DFT results

Crystal & Space group & Functional & Result \\
\hline
EuCl2 & Pnma & GGA-PBE & theoretical E$_{gap}$ 1.12 eV \\
Li11 Na4 Nb5 O20 & Pmn2$_1$ & HSE & enthalpy of formation -2.43 eV per atom \\